Computed values

- C4H8N6 (P21/c): r2SCAN+rVV10 shifted to the HSE06 gap long-wavelength index of refraction 1.72, high-frequency dielectric constant 2.97, RI at 589 nm 1.76, birefringence Δn at long wavelengths 0.255, double refraction for 589 nm light 0.289, ν_d 25
- ZrOF2 (Pnna): r2SCAN shifted to the HSE06 gap long-wavelength index of refraction 1.59, high-frequency dielectric constant 2.52, RI at 589 nm 1.61, birefringence Δn at long wavelengths 0.160, double refraction for 589 nm light 0.176, ν_d 45
- GdOF (R-3m): r2SCAN shifted to the HSE06 gap long-wavelength index of refraction 1.82, high-frequency dielectric constant 3.30, RI at 589 nm 1.84, birefringence Δn at long wavelengths 0.023, double refraction for 589 nm light 0.025, ν_d 57; vs experiment: GdOF (phase not stated): refractive index = 1.8 (at 589 nm)
- Cs2Ag2ThS4 (C2/m): r2SCAN+rVV10 shifted to the HSE06 gap long-wavelength index of refraction 2.30, high-frequency dielectric constant 5.27, RI at 589 nm 2.43, birefringence Δn at long wavelengths 0.129, double refraction for 589 nm light 0.176, photon energy at which the direct absorption coefficient reaches 1 μm⁻¹ 2.87 eV
- SrCo2V2O8 (I41cd): r2SCAN+U shifted to the HSE06 gap long-wavelength index of refraction 2.13, high-frequency dielectric constant 4.56, RI at 589 nm 2.22, birefringence Δn at long wavelengths 0.023, double refraction for 589 nm light 0.020, ν_d 18
- Sr2SnF8 (Cm): r2SCAN shifted to the HSE06 gap long-wavelength index of refraction 1.51, high-frequency dielectric constant 2.29, RI at 589 nm 1.52, birefringence Δn at long wavelengths 0.005, double refraction for 589 nm light 0.005, ν_d 88
- C2H12F6N2Si (C2/c): r2SCAN+rVV10 shifted to the HSE06 gap long-wavelength index of refraction 1.39, high-frequency dielectric constant 1.93, RI at 589 nm 1.40, birefringence Δn at long wavelengths 0.007, double refraction for 589 nm light 0.007, ν_d 110
- NaAu(IO3)4 (P1): r2SCAN shifted to the HSE06 gap long-wavelength index of refraction 2.06, high-frequency dielectric constant 4.24, RI at 589 nm 2.13, birefringence Δn at long wavelengths 0.203, double refraction for 589 nm light 0.235, ν_d 19
- Pr3IrO7 (Cmcm): r2SCAN shifted to the HSE06 gap long-wavelength index of refraction 2.37, high-frequency dielectric constant 5.63, RI at 589 nm 2.58, birefringence Δn at long wavelengths 0.065, double refraction for 589 nm light 0.355, photon energy at which the direct absorption coefficient reaches 1 μm⁻¹ 1.39 eV
- CsCoScTe3 (Cmcm): r2SCAN+rVV10 shifted to the HSE06 gap long-wavelength index of refraction 2.75, high-frequency dielectric constant 7.54, RI at 589 nm 3.28, birefringence Δn at long wavelengths 0.487, double refraction for 589 nm light 1.434, photon energy at which the direct absorption coefficient reaches 1 μm⁻¹ 1.68 eV
- CsUCl5 (C2/c): r2SCAN+U shifted to the HSE06 gap long-wavelength index of refraction 1.70, high-frequency dielectric constant 2.88, RI at 589 nm 1.73, birefringence Δn at long wavelengths 0.058, double refraction for 589 nm light 0.063, ν_d 33
- Sr2HgOsO6 (R3): r2SCAN shifted to the HSE06 gap long-wavelength index of refraction 2.61, high-frequency dielectric constant 6.80, RI at 589 nm 1.64, birefringence Δn at long wavelengths 0.791, double refraction for 589 nm light 0.649, photon energy at which the direct absorption coefficient reaches 1 μm⁻¹ 1.44 eV
- MgZn6V12O24 (P1): r2SCAN+U shifted to the HSE06 gap long-wavelength index of refraction 2.31, high-frequency dielectric constant 5.33, RI at 589 nm 1.93, birefringence Δn at long wavelengths 0.206, double refraction for 589 nm light 1.771, photon energy at which the direct absorption coefficient reaches 1 μm⁻¹ 1.70 eV
- Ca2MgFe(CO3)4 (P-1): r2SCAN+U shifted to the HSE06 gap long-wavelength index of refraction 1.69, high-frequency dielectric constant 2.85, RI at 589 nm 1.71, birefringence Δn at long wavelengths 0.200, double refraction for 589 nm light 0.212, ν_d 53
- KNaHgS2 (Cmme): r2SCAN+rVV10 shifted to the HSE06 gap long-wavelength index of refraction 2.10, high-frequency dielectric constant 4.41, RI at 589 nm 2.21, birefringence Δn at long wavelengths 0.231, double refraction for 589 nm light 0.277, ν_d 13
- Na2PrSmSe4 (P2/m): r2SCAN+rVV10 shifted to the HSE06 gap long-wavelength index of refraction 2.40, high-frequency dielectric constant 5.76, RI at 589 nm 2.59, birefringence Δn at long wavelengths 0.139, double refraction for 589 nm light 0.190, photon energy at which the direct absorption coefficient reaches 1 μm⁻¹ 3.24 eV
- Na2PaPo3 (C2/m): r2SCAN+rVV10 shifted to the HSE06 gap long-wavelength index of refraction 2.59, high-frequency dielectric constant 6.70, RI at 589 nm 2.84, birefringence Δn at long wavelengths 0.129, double refraction for 589 nm light 0.202, photon energy at which the direct absorption coefficient reaches 1 μm⁻¹ 2.48 eV
- C12H16N2NiO8 (P-1): r2SCAN+rVV10 shifted to the HSE06 gap long-wavelength index of refraction 1.73, high-frequency dielectric constant 2.98, RI at 589 nm 1.76, birefringence Δn at long wavelengths 0.328, double refraction for 589 nm light 0.362, ν_d 31
- SrSnGeO5 (C2/c): r2SCAN shifted to the HSE06 gap long-wavelength index of refraction 1.80, high-frequency dielectric constant 3.26, RI at 589 nm 1.83, birefringence Δn at long wavelengths 0.037, double refraction for 589 nm light 0.038, ν_d 44
- langbeinite-type K2Be3Mn2F12: r2SCAN+U shifted to the HSE06 gap long-wavelength index of refraction 1.38, high-frequency dielectric constant 1.91, RI at 589 nm 1.39, ν_d 100, photon energy at which the direct absorption coefficient reaches 1 μm⁻¹ 7.31 eV, calculated onset–gap separation (E_onset − E_gap) 1.55 eV
- CoPS (Pca21): r2SCAN shifted to the HSE06 gap long-wavelength index of refraction 3.78, high-frequency dielectric constant 14.3, RI at 589 nm 4.41, birefringence Δn at long wavelengths 0.009, double refraction for 589 nm light 0.029, photon energy at which the direct absorption coefficient reaches 1 μm⁻¹ 2.55 eV
- Rb2UO2I4 (C2/m): r2SCAN shifted to the HSE06 gap + spin-orbit coupling long-wavelength index of refraction 1.91, high-frequency dielectric constant 3.66, RI at 589 nm 2.09, birefringence Δn at long wavelengths 0.199, double refraction for 589 nm light 0.419, photon energy at which the direct absorption coefficient reaches 1 μm⁻¹ 2.27 eV
- C16H16N2O4Zn (P2/c): r2SCAN+rVV10 shifted to the HSE06 gap long-wavelength index of refraction 1.72, high-frequency dielectric constant 2.97, RI at 589 nm 1.78, birefringence Δn at long wavelengths 0.086, double refraction for 589 nm light 0.099, ν_d 14
- Ba3CrTi2O9 (C2/m): r2SCAN+U shifted to the HSE06 gap long-wavelength index of refraction 2.35, high-frequency dielectric constant 5.53, RI at 589 nm 2.57, birefringence Δn at long wavelengths 0.118, double refraction for 589 nm light 0.321, photon energy at which the direct absorption coefficient reaches 1 μm⁻¹ 2.19 eV
- Cu2GaAlS4 (I-4): r2SCAN shifted to the HSE06 gap long-wavelength index of refraction 2.47, high-frequency dielectric constant 6.08, RI at 589 nm 2.61, birefringence Δn at long wavelengths 0.014, double refraction for 589 nm light 0.011, photon energy at which the direct absorption coefficient reaches 1 μm⁻¹ 2.74 eV
- RbZnBe3F9 (P-6c2): r2SCAN shifted to the HSE06 gap long-wavelength index of refraction 1.36, high-frequency dielectric constant 1.84, RI at 589 nm 1.36, birefringence Δn at long wavelengths 0.003, double refraction for 589 nm light 0.004, ν_d 130
- ordered ZrTe0.5S1.5 (C2/m): r2SCAN+rVV10 shifted to the HSE06 gap long-wavelength index of refraction 3.38, high-frequency dielectric constant 11.4, RI at 589 nm 3.92, birefringence Δn at long wavelengths 0.997, double refraction for 589 nm light 2.251, photon energy at which the direct absorption coefficient reaches 1 μm⁻¹ 0.97 eV
- C20H28N6O6S2 (P-1): r2SCAN+rVV10 shifted to the HSE06 gap long-wavelength index of refraction 1.73, high-frequency dielectric constant 2.99, RI at 589 nm 1.78, birefringence Δn at long wavelengths 0.273, double refraction for 589 nm light 0.328, ν_d 20
- Ag2MnSiSe4 (I-42m): r2SCAN+rVV10 shifted to the HSE06 gap long-wavelength index of refraction 2.57, high-frequency dielectric constant 6.63, RI at 589 nm 2.87, birefringence Δn at long wavelengths 0.071, double refraction for 589 nm light 0.110, photon energy at which the direct absorption coefficient reaches 1 μm⁻¹ 1.90 eV
- Rb2AgCdCl5 (Cmc21): r2SCAN+rVV10 shifted to the HSE06 gap long-wavelength index of refraction 1.74, high-frequency dielectric constant 3.03, RI at 589 nm 1.77, birefringence Δn at long wavelengths 0.012, double refraction for 589 nm light 0.014, ν_d 37
- NpOF3 (C2/m): r2SCAN+rVV10 shifted to the HSE06 gap long-wavelength index of refraction 1.74, high-frequency dielectric constant 3.03, RI at 589 nm 1.77, birefringence Δn at long wavelengths 0.337, double refraction for 589 nm light 0.361, ν_d 36
- RbPu2F7 (Cmmm): r2SCAN shifted to the HSE06 gap long-wavelength index of refraction 1.48, high-frequency dielectric constant 2.20, RI at 589 nm 1.50, birefringence Δn at long wavelengths 0.011, double refraction for 589 nm light 0.014, ν_d 57